Calculated properties

Q: What does RPBE give for a 4-atom Ag cluster on Cu(100) (lowest form found, unreacted with the surface) (remark: the same calculation in r2SCAN+rVV10 missed its lab check)?
A: The binding energy per atom against isolated adatoms (positive if bound) is 0.12 eV, the energy to detach one atom as an isolated adatom is 0.15 eV, the energy per atom relative to the bulk metal is 0.00 eV, the binding energy per atom against free atoms (positive if bound) is 2.01 eV and the energy to split into adsorbed clusters of 2 and 2 atoms is 0.19 eV.

Task: estimate the rev-vdW-DF2 result for Cu_6 on Si(100)-(2×1) fully terminated by H at one H per dimer atom (lowest-energy structure found, unreacted with the surface) (remark: the same calculation in r2SCAN+rVV10 missed its lab check; an atom lies within the surface; includes the cost of raising sunken adatoms to the surface; rests on an intact structure that is metastable against reacting with the surface).
Answer: binding energy per atom against isolated adatoms (positive if bound) 0.70 eV and energy to detach one atom as an isolated adatom 0.99 eV

Task: estimate the PBEsol result for Nb_4 on monolayer h-BN (lowest-energy structure found, unreacted with the surface) (remark: the same calculation in r2SCAN+rVV10 missed its lab check).
Answer: binding energy per atom against isolated adatoms (positive if bound) 3.47 eV, energy to detach one atom as an isolated adatom 3.72 eV, energy per atom relative to the bulk metal 3.12 eV and energy to split into adsorbed clusters of 2 and 2 atoms 4.79 eV

Task: estimate the r²SCAN+rVV10 result for the α-Al<sub>2</sub>O<sub>3</sub>(0001)-supported Zn_2 cluster (bare support) (lowest-energy structure found, unreacted with the surface) (remark: this method missed its lab check; a much lower form may have been missed).
Answer: binding energy per atom against isolated adatoms (positive if bound) 0.27 eV, energy to detach one atom as an isolated adatom 0.54 eV, energy per atom relative to the bulk metal 1.04 eV and binding energy per atom against free atoms (positive if bound) 0.65 eV

Q: What does r²SCAN+rVV10 give for a 2-atom Ta cluster on the bare (001) surface of tetragonal, β-Mo<sub>2</sub>N-type W<sub>2</sub>N (lowest-energy structure found, unreacted with the surface) (remark: this method missed its lab check; rests on an intact structure that is metastable against reacting with the surface; the slab's magnetism may be an artefact; the surface is metastable, as it has a lower form)?
A: The binding energy per atom against isolated adatoms (positive if bound) is 0.27 eV, the energy to detach one atom as an isolated adatom is 0.55 eV, the energy per atom relative to the bulk metal is 1.31 eV and the binding energy per atom against free atoms (positive if bound) is 7.00 eV.

Task: estimate the rev-vdW-DF2 result for a 4-atom Mo cluster on α-cristobalite SiO2(101) with 4.9 Si-CH3 per nm² (lowest form found, unreacted with the surface) (remark: the same calculation in r2SCAN+rVV10 missed its lab check; rests on an intact structure that is metastable against reacting with the surface; a cluster changed between flat and heaped in this method).
Answer: binding energy per atom against isolated adatoms (positive if bound) 2.95 eV, energy to detach one atom as an isolated adatom 4.73 eV and energy to split into adsorbed clusters of 2 and 2 atoms 3.05 eV

Q: What does RPBE give for 2-atom Pd cluster on the TiN(111) surface terminated with a monolayer of NH substituting for the next N layer (lowest-energy structure found, unreacted with the surface) (remark: the same calculation in r2SCAN+rVV10 missed its lab check; an idealized termination; the flat form isn't level)?
A: The binding energy per atom against isolated adatoms (positive if bound) is 0.36 eV, the energy to detach one atom as an isolated adatom is 0.71 eV and the binding energy per atom against free atoms (positive if bound) is 0.88 eV.

Q: What does PBEsol give for the Ti_4 cluster on a 1T-HfS<sub>2</sub> monolayer (lowest-energy structure found, unreacted with the surface) (remark: the same calculation in r2SCAN+rVV10 missed its lab check)?
A: The binding energy per atom against isolated adatoms (positive if bound) is -0.30 eV, the energy to detach one atom as an isolated adatom is -1.04 eV, the energy per atom relative to the bulk metal is 0.79 eV, the binding energy per atom against free atoms (positive if bound) is 5.03 eV and the energy to split into adsorbed clusters of 2 and 2 atoms is -0.90 eV.

Task: estimate the PBEsol result for a 5-atom Rh cluster on bare rutile TiO2(110) (lowest form found, unreacted with the surface) (remark: the same calculation in r2SCAN+rVV10 missed its lab check; depends on the slab's thickness).
Answer: binding energy per atom against isolated adatoms (positive if bound) 1.39 eV, energy to detach one atom as an isolated adatom 2.24 eV, energy per atom relative to the bulk metal 2.09 eV, binding energy per atom against free atoms (positive if bound) 4.59 eV and energy to split into adsorbed clusters of 3 and 2 atoms 2.66 eV

Task: estimate the r²SCAN+rVV10 result for 2-atom silver cluster on the (111) surface of platinum (lowest-energy structure found, unreacted with the surface) (remark: this method missed its lab check; the program warned about an electronic state).
Answer: binding energy per atom against isolated adatoms (positive if bound) 0.02 eV, energy to detach one atom as an isolated adatom 0.04 eV, energy per atom relative to the bulk metal 0.09 eV and binding energy per atom against free atoms (positive if bound) 3.08 eV

Task: estimate the PBEsol result for W_4 cluster on monolayer WS<sub>2</sub> (lowest-energy structure found, unreacted with the surface) (remark: the same calculation in r2SCAN+rVV10 missed its lab check; rests on an intact structure that is metastable against reacting with the surface).
Answer: binding energy per atom against isolated adatoms (positive if bound) 3.52 eV, energy to detach one atom as an isolated adatom 5.73 eV, energy per atom relative to the bulk metal 3.75 eV and binding energy per atom against free atoms (positive if bound) 5.39 eV

Task: estimate the r²SCAN+rVV10 result for copper cluster (n = 4) on a bare monoclinic-phase ZrO<sub>2</sub>(-111) substrate (lowest-energy structure found, unreacted with the surface) (remark: this method missed its lab check).
Answer: binding energy per atom against isolated adatoms (positive if bound) 1.11 eV, energy to detach one atom as an isolated adatom 1.88 eV, energy per atom relative to the bulk metal 1.39 eV, binding energy per atom against free atoms (positive if bound) 2.74 eV and energy to split into adsorbed clusters of 2 and 2 atoms 1.10 eV

Task: estimate the r²SCAN+rVV10 result for a Ru cluster of 2 atoms on θ-TaN(0001) with the next N layer fully replaced by NH (lowest-energy structure found, unreacted with the surface) (remark: this method missed its lab check; rests on an intact structure that is metastable against reacting with the surface; the program warned about an electronic state; the slab's magnetism may be an artefact; an idealized termination).
Answer: binding energy per atom against isolated adatoms (positive if bound) 0.20 eV, energy to detach one atom as an isolated adatom 0.40 eV, energy per atom relative to the bulk metal 3.95 eV and binding energy per atom against free atoms (positive if bound) 2.72 eV

Task: estimate the HSE06+D3(BJ)//r²SCAN+rVV10 result for a 4-atom gold cluster supported on the bare (10-10) surface of wurtzite ZnO (lowest-energy structure found, unreacted with the surface) (remark: the same calculation in r2SCAN+rVV10 missed its lab check; a larger cell may hold a lower, longer shape).
Answer: binding energy per atom against isolated adatoms (positive if bound) 1.04 eV, binding energy per atom against free atoms (positive if bound) 2.46 eV and energy to split into adsorbed clusters of 2 and 2 atoms 0.52 eV

Task: estimate the RPBE result for W_2 cluster on the clean ZrN(100) surface (lowest-energy structure found, unreacted with the surface) (remark: the same calculation in r2SCAN+rVV10 missed its lab check).
Answer: binding energy per atom against isolated adatoms (positive if bound) 1.02 eV, energy to detach one atom as an isolated adatom 2.05 eV, energy per atom relative to the bulk metal 3.10 eV and binding energy per atom against free atoms (positive if bound) 4.55 eV

Q: What does PBEsol give for 3-atom ruthenium cluster on the (111) surface of rhodium (lowest-energy structure found, unreacted with the surface) (remark: the same calculation in r2SCAN+rVV10 missed its lab check; its magnetic state differs between methods)?
A: The binding energy per atom against isolated adatoms (positive if bound) is 0.79 eV, the energy to detach one atom as an isolated adatom is 1.38 eV, the energy per atom relative to the bulk metal is 1.62 eV and the binding energy per atom against free atoms (positive if bound) is 6.14 eV.

Q: What does PBEsol give for Rh_3 cluster on monolayer MoS<sub>2</sub> (lowest-energy structure found, unreacted with the surface) (remark: the same calculation in r2SCAN+rVV10 missed its lab check; rests on an intact structure that is metastable against reacting with the surface)?
A: The binding energy per atom against isolated adatoms (positive if bound) is 0.60 eV, the energy to detach one atom as an isolated adatom is 1.03 eV, the energy per atom relative to the bulk metal is 2.23 eV and the binding energy per atom against free atoms (positive if bound) is 4.45 eV.

Task: estimate the rev-vdW-DF2 result for Ni_2 cluster on the clean InP(110) surface (lowest-energy structure found, surface reactions included) (remark: the same calculation in r2SCAN+rVV10 missed its lab check; an atom lies within the surface; it reacts with the surface, and a lower structure may well be missing).
Answer: binding energy per atom against isolated adatoms (positive if bound) 0.70 eV and energy per atom relative to the bulk metal 0.28 eV

Task: estimate the r²SCAN+rVV10 result for a 6-atom Rh cluster on bare β-Si3N4(0001) (lowest form found, unreacted with the surface) (remark: this method missed its lab check; a larger cell may hold a lower, longer shape; rests on an intact structure that is metastable against reacting with the surface; the program warned about an electronic state; the surface is metastable, as it has a lower form).
Answer: binding energy per atom against isolated adatoms (positive if bound) 0.09 eV, energy to detach one atom as an isolated adatom 0.03 eV, energy per atom relative to the bulk metal 0.65 eV, binding energy per atom against free atoms (positive if bound) 5.14 eV, energy to split into adsorbed clusters of 4 and 2 atoms -0.11 eV and energy to split into adsorbed clusters of 3 and 3 atoms -1.03 eV

Q: What does r²SCAN+rVV10 give for the W_3 cluster on a 1T-SnS<sub>2</sub> monolayer (lowest-energy structure found, surface reactions included) (remark: this method missed its lab check; it reacts with the surface, and a lower structure may well be missing)?
A: The binding energy per atom against isolated adatoms (positive if bound) is 0.77 eV, the energy per atom relative to the bulk metal is 1.17 eV and the binding energy per atom against free atoms (positive if bound) is 7.19 eV.

Q: What does r²SCAN+rVV10 give for a 3-atom Au cluster on Ru(0001), with a full layer of H in fcc hollows (lowest-energy structure found, unreacted with the surface) (remark: this method missed its lab check; rests on an intact structure that is metastable against reacting with the surface)?
A: The binding energy per atom against isolated adatoms (positive if bound) is 0.55 eV and the energy to detach one atom as an isolated adatom is 1.51 eV.

Task: estimate the r²SCAN+rVV10 result for the Rh_4 cluster on a 1T-PtSe<sub>2</sub> monolayer (lowest-energy structure found, unreacted with the surface) (remark: this method missed its lab check; rests on an intact structure that is metastable against reacting with the surface).
Answer: binding energy per atom against isolated adatoms (positive if bound) 0.66 eV, energy to detach one atom as an isolated adatom 1.28 eV, energy per atom relative to the bulk metal 2.18 eV, binding energy per atom against free atoms (positive if bound) 3.60 eV and energy to split into adsorbed clusters of 2 and 2 atoms 1.74 eV

Task: estimate the PBEsol result for 5-atom zinc cluster on the (110) surface of tungsten (lowest-energy structure found, unreacted with the surface) (remark: the same calculation in r2SCAN+rVV10 missed its lab check).
Answer: binding energy per atom against isolated adatoms (positive if bound) 0.23 eV, energy to detach one atom as an isolated adatom 0.35 eV, energy per atom relative to the bulk metal -0.47 eV, binding energy per atom against free atoms (positive if bound) 2.06 eV and energy to split into adsorbed clusters of 3 and 2 atoms 0.51 eV

Q: What does RPBE give for 4-atom rhodium cluster on the (111) surface of silver (lowest-energy structure found, unreacted with the surface) (remark: the same calculation in r2SCAN+rVV10 missed its lab check)?
A: The binding energy per atom against isolated adatoms (positive if bound) is 1.12 eV, the energy to detach one atom as an isolated adatom is 1.66 eV, the energy per atom relative to the bulk metal is 1.61 eV, the binding energy per atom against free atoms (positive if bound) is 3.37 eV and the energy to split into adsorbed clusters of 2 and 2 atoms is 1.90 eV.

Q: What does rev-vdW-DF2 give for iron cluster (n = 4) on a bare monoclinic-phase HfO<sub>2</sub>(-111) substrate (lowest-energy structure found, unreacted with the surface) (remark: the same calculation in r2SCAN+rVV10 missed its lab check; rests on an intact structure that is metastable against reacting with the surface)?
A: The binding energy per atom against isolated adatoms (positive if bound) is 1.39 eV and the energy to detach one atom as an isolated adatom is 2.03 eV.

Task: estimate the rev-vdW-DF2 result for a 5-atom Mo cluster on monolayer WSe2 (lowest form found, unreacted with the surface) (remark: the same calculation in r2SCAN+rVV10 missed its lab check).
Answer: binding energy per atom against isolated adatoms (positive if bound) 2.99 eV, energy per atom relative to the bulk metal 2.92 eV and binding energy per atom against free atoms (positive if bound) 3.84 eV

Task: estimate the r²SCAN+rVV10 result for a 6-atom Pd cluster on graphene (lowest form found, unreacted with the surface) (remark: this method missed its lab check).
Answer: binding energy per atom against isolated adatoms (positive if bound) 1.05 eV, energy to detach one atom as an isolated adatom 1.64 eV, binding energy per atom against free atoms (positive if bound) 2.56 eV, energy to split into adsorbed clusters of 4 and 2 atoms 2.48 eV and energy to split into adsorbed clusters of 3 and 3 atoms 3.33 eV

Task: estimate the PBEsol result for 2-atom aluminum cluster on the (111) surface of iridium (lowest-energy structure found, unreacted with the surface) (remark: the same calculation in r2SCAN+rVV10 missed its lab check).
Answer: binding energy per atom against isolated adatoms (positive if bound) 0.03 eV, energy to detach one atom as an isolated adatom 0.07 eV, energy per atom relative to the bulk metal -0.93 eV and binding energy per atom against free atoms (positive if bound) 4.74 eV